DFT results

| Formula | Space group | System | Functional | Phonon frequency below which 50% of the heat is carried for a grain size of 100 nm [cm^-1] | Phonon frequency below which 90% of the heat is carried for a grain size of 100 nm [cm^-1] |
|---|---|---|---|---|---|
| Sn3(P2O7)2 | P21/c | at 600 K | DFT-r2SCAN | 38 | 302 |
| MgAl2S4 | R-3m | at 600 K | r2SCAN+rVV10 | 110 | 190 |
| BaGa4O7 | P63/m | at 300 K | DFT-r2SCAN | 71 | 255 |
| MgTeO₄ | Cmmm | temperature: 300 K | DFT-r2SCAN | 149 | 368 |
| CuRbCl₃ | C2/c | temperature: 300 K | r2SCAN+rVV10 | 30 | 71 |
| Sr₆ScAlB₆O₁₈ | R3̄ | temperature: 300 K | DFT-r2SCAN | 63 | 205 |
| Mn₂AcSr₃O₈ | Amm2 | temperature: 600 K | r2SCAN+U | 74 | 459 |
| half-Heusler RhZrSb | - | temperature: 600 K | DFT-r2SCAN | 100 | 166 |
| SrZrTeO6 | P-31c | at 600 K | DFT-r2SCAN | 65 | 257 |
| WVSe₂S₂ | P6̄m2 | temperature: 600 K | r2SCAN+rVV10 | 99 | 145 |
| CrScZnS₄ | Imma | temperature: 300 K | DFT-r2SCAN | 73 | 187 |
| CrLaSeO₆ | P3̄1c | temperature: 300 K | r2SCAN+U | 90 | 345 |